According to DFT (PBEsol), ordered In0.25Ga0.75N in P3m1 (-2% uniaxial strain parallel to [0001]) has an average transverse strain of 0.494 %. According to DFT (PBEsol), Ni2PdPt in C2/m has an a of 8.489 angstrom, a b-axis length of 2.666 angstrom, a length of lattice vector c of 4.618 angstrom, a crystallographic density Dx of 13.54 g/cm³, an average nearest-neighbor distance of 2.583 angstrom and a conventional unit-cell parameter β of 100.4 degrees. At the MACE-MPA-0 (machine-learned potential) level, ZnCdSeTe in R3m ((10-10) biaxial strain, ε = -1.2%) shows a strain energy per atom of 1.852 meV per atom and a direction-averaged in-plane stress σip (positive for tension) of -0.828 GPa. According to EAM (force field), Ta2Zr in I4/mmm (-3% uniaxial strain parallel to [001]) has a wavenumber of the lowest-lying optical phonon at the Brillouin zone centre (negative if imaginary) of 127.4 cm⁻¹.